Calculations on tetragonal NiIrW2 [P4/mmm] with PET-OMAD-S (machine-learned potential) yield a V/N of 13.9 A^3/atom. Calculations on AgCu5 [R32] with r2SCAN+SOC yield a calculated E_gap of 0.00 eV. Calculations on LiCu2Ge [Fm-3m] with DFT-PBEsol yield an e-ph coupling constant of 0.349 and a 300 K electron mean free path of 15.25 nm. Calculations on Nb5VAl2 [I4/mmm] with DFT (r2SCAN) yield a formation enthalpy of -0.17 eV per atom. Calculations on monoclinic NiCo2Si3P6 [C2] (+2.4% biaxial strain in the (010) plane, other dimensions held) with hybrid DFT (HSE06) (remark: doubtful) yield a calculated minimum direct band gap of 0.512 eV. With DFT (r2SCAN), we obtain for YScInN3 [I4mm] a V/N of 13.0 A^3/atom. With DFT (r2SCAN), we obtain for hexagonal InNb4SiC2 [P-6m2] (on the lattice of Nb4InGaC2) an average nearest-neighbor distance ⟨dNN⟩ of 2.377 angstrom and an average Si-site bond length (12 nearest neighbors) of 2.934 angstrom. Calculations on rhombohedral VCu3S3Se [R3m] (+0.75% uniaxial strain along [11-20]) with hybrid DFT (HSE06) yield a calculated E_gap of 1.93 eV.